DFT results

Task: estimate the r2SCAN result for defect-spinel aluminium sulfide (at 600 K).
Answer: median mean free path of heat-carrying phonons 31 nm, median group velocity v$_g$ of the heat carriers 4.1 km s⁻¹ and median relaxation time τ of the heat carriers 6.3 ps

Q: What does r2SCAN give for MoCuO$_3$F$_2$ (P2$_1$/m) (at 300 K)?
A: The median mean free path of heat-carrying phonons is 3.4 nm, the median group velocity v$_g$ of the heat carriers is 2.7 km s⁻¹ and the median relaxation time τ of the heat carriers is 1.3 ps.

Task: estimate the r2SCAN result for ErSF (P4/nmm) (at 300 K).
Answer: median mean free path of heat-carrying phonons 21 nm, median group velocity v$_g$ of the heat carriers 2.7 km s⁻¹ and median relaxation time τ of the heat carriers 7.2 ps

Q: What does r²SCAN+rVV10 give for CdHg$_2$MgS$_4$ (I$\bar{4}$2m) (at 300 K)?
A: The median mean free path of heat-carrying phonons is 6.2 nm, the median group velocity v$_g$ of the heat carriers is 1.4 km s⁻¹ and the median relaxation time τ of the heat carriers is 4.3 ps.

Q: What does r2SCAN give for NbCu$_3$Se$_2$S$_2$ (Cmm2) (at 600 K)?
A: The median mean free path of heat-carrying phonons is 36 nm, the median group velocity v$_g$ of the heat carriers is 2.1 km s⁻¹ and the median relaxation time τ of the heat carriers is 15 ps.

Q: What does r2SCAN give for Nb3Cr3C (Fd-3m) (at 300 K)?
A: The median mean free path of heat-carrying phonons is 120 nm, the median group velocity v$_g$ of the heat carriers is 3.7 km s⁻¹ and the median relaxation time τ of the heat carriers is 27 ps.

Task: estimate the r2SCAN result for scandium monogermanide (Cmcm) (at 600 K).
Answer: median mean free path of heat-carrying phonons 19 nm, median group velocity v$_g$ of the heat carriers 2.9 km s⁻¹ and median relaxation time τ of the heat carriers 5.3 ps

Q: What does r2SCAN give for Cr$_4$AlCuSe$_8$ (F$\bar{4}$3m) (at 600 K)?
A: The median mean free path of heat-carrying phonons is 61 nm, the median group velocity v$_g$ of the heat carriers is 2.5 km s⁻¹ and the median relaxation time τ of the heat carriers is 17 ps.

Q: What does r2SCAN give for Ca3TaN3 (Cmcm) (at 600 K)?
A: The median mean free path of heat-carrying phonons is 14 nm, the median group velocity v$_g$ of the heat carriers is 3.1 km s⁻¹ and the median relaxation time τ of the heat carriers is 4.2 ps.

Task: estimate the r²SCAN+rVV10 result for SnZnSbP (Cc) (at 300 K).
Answer: median mean free path of heat-carrying phonons 180 nm, median group velocity v$_g$ of the heat carriers 2.1 km s⁻¹ and median relaxation time τ of the heat carriers 82 ps

Task: estimate the r2SCAN result for gamma-triphosphorus pentanitride (Imm2) (at 300 K).
Answer: median mean free path of heat-carrying phonons 120 nm, median group velocity v$_g$ of the heat carriers 6.2 km s⁻¹ and median relaxation time τ of the heat carriers 13 ps

Q: What does r²SCAN+U give for Ni$_2$VO$_7$P (Cm) (at 600 K)?
A: The median mean free path of heat-carrying phonons is 8.6 nm, the median group velocity v$_g$ of the heat carriers is 3.5 km s⁻¹ and the median relaxation time τ of the heat carriers is 2.2 ps.